NaBa3SbO6 (R-3c), 600 K / r2SCAN meta-GGA / size of cubic forces relative to harmonic forces in per cent for classical thermal motion 24 / 100 × τ_4ph⁻¹/τ_total⁻¹ for heat-carrying modes 10 / percent of lattice heat conduction due to interband phonon tunneling 17
Ca2Si (Fm-3m), at 600 K / r2SCAN meta-GGA / size of cubic forces relative to harmonic forces in per cent for classical thermal motion 26 / 100 × τ_4ph⁻¹/τ_total⁻¹ for heat-carrying modes 10 / percent of lattice heat conduction due to interband phonon tunneling 5